Calculated properties

We ran DFT-r2SCAN on ZrBe (Cmcm) and found that its average Bader charge of Zr is 0.99 e. When KInSiF6 (No. 149) is calculated with DFT-r2SCAN, the average Bader charge of K is 0.90 e, the average Bader charge of In is 0.98 e, the average Bader charge of Si is 3.41 e and the average Bader charge of F is -0.88 e. We ran DFT-r2SCAN on CsKAuH3 (No. 194) and found that its average Bader charge of Cs is 0.77 e, its average Bader charge of K is 0.80 e, its average Bader charge of Au is -0.32 e and its average Bader charge of H is -0.42 e. We ran r2SCAN+U on AgNiCrF6 (No. 163) and found that its average Bader charge of Ag is 0.85 e, its average Bader charge of Ni is 1.49 e, its average Bader charge of Cr is 2.05 e and its average Bader charge of F is -0.73 e. We ran DFT-r2SCAN on LaPtIn3 (No. 107) and found that its average Bader charge of La is 1.59 e, its average Bader charge of Pt is -1.50 e and its average Bader charge of In is -0.03 e. When ordered Hf0.25Zr0.75Ru (No. 166) is calculated with DFT-r2SCAN, the average Bader charge of Hf is 1.55 e, the average Bader charge of Zr is 1.56 e and the average Bader charge of Ru is -1.56 e. When Y8Te3Se3S (R-3m) is calculated with r2SCAN+rVV10, the average Bader charge of Y is 1.54 e, the average Bader charge of Te is -1.61 e, the average Bader charge of Se is -1.86 e and the average Bader charge of S is -1.92 e. When Y3ZrFe8 (No. 160) is calculated with DFT-r2SCAN, the average Bader charge of Y is 1.41 e, the average Bader charge of Zr is 1.22 e and the average Bader charge of Fe is -0.68 e. We ran r2SCAN+rVV10 on La4Mn3Sb8 (No. 121) and found that its average Bader charge of La is 1.51 e, its average Bader charge of Mn is 0.57 e and its average Bader charge of Sb is -0.97 e. We ran DFT-r2SCAN on HfZn2Ga5 (No. 12) and found that its average Bader charge of Hf is 1.30 e, its average Bader charge of Zn is 0.06 e and its average Bader charge of Ga is -0.28 e. We ran DFT-r2SCAN on WFeIr2 (No. 47) and found that its average Bader charge of W is 1.04 e, its average Bader charge of Fe is 0.62 e and its average Bader charge of Ir is -0.83 e. When WNi9Ga2 (P4/mmm) is calculated with DFT-r2SCAN, the average Bader charge of W is 0.87 e, the average Bader charge of Ni is -0.19 e and the average Bader charge of Ga is 0.43 e.